Calculated properties

[r2SCAN] Mg diffusion along a Σ9 symmetric tilt grain boundary in bcc Mo with (114) boundary plane and [1-10] tilt axis (remark: this method missed its lab check; may depend on the cell's width): Mg interstitial(cy) migration barrier along [1-10] = 1.49 eV